α-cristobalite SiO₂(101) at a hydroxyl coverage of 4.9 nm⁻² (one OH per silanol Si), reaction O-Sn(tBu)(NMe2)2* + H2O → O-Sn(tBu)(NMe2)(OH)* + HNMe2 (co-reactant's ligand exchange; following O-H* + Sn(tBu)(NMe2)3 → O-Sn(tBu)(NMe2)2* + HNMe2; the grafted Sn is bonded to one O of the surface), cell area 1.63 nm²
functional: transition-state theory on HSE06-D3(BJ)//r²SCAN+rVV10 with a CCSD(T) cluster correction
remark: r2SCAN+rVV10 missed its lab check on barriers; the products lie above the transition state
log10(k/s⁻¹) from the adsorbed state at 300 °C: 8.5
log10(k/s⁻¹) from the adsorbed state at 400 °C: 9.0

clean Si(111)-(2×2) adatom reconstruction, reaction GeH3CH3(g) → GeH2CH3* + H* (dissociative adsorption; GeH2CH3 goes to the Si rest atom and H to the Si adatom) at an adatom and the nearest rest atom (bare Si and bare Si), 1.54 nm² supercell
functional: transition-state theory on r²SCAN+rVV10
remark: this method missed its lab check on barriers
log10(k/s⁻¹) from the adsorbed state at 800 °C: 8.4